DFT results

hybrid DFT (HSE06) run on YCo (P63/mmc, No. 194), in the unit cell of YRu finished: net magnetic moment μ = 0.33 μ_B/atom; vs measured: YCo (amorphous): saturation moment per atom = 0.3 μB (film, 4.2 K)